am-InGaZnO4, In atom (neighbours O at 2.06, 2.08, 2.15 and 2.27 Å; nearest metal Ga at 3.08 Å; 1.99 Å from the defect) with the most spin in its sphere at an O vacancy (charge +1; the missing O was bonded to 2 In, 1 Ga and 1 Zn; nearest metals In at 2.0 Å, Zn at 2.2 Å, Ga at 2.3 Å, In at 2.8 Å and Zn at 3.2 Å); r²SCAN (remark: a learned potential made the glass; it may ionize in a larger cell; this form is never the stable one in HSE06); local s spin magnetization inside the PAW sphere: 0.098 electrons; atomic p spin population (PAW sphere): 0.065 electrons; d component of the site-projected spin magnetisation (PAW sphere): 0.005 electrons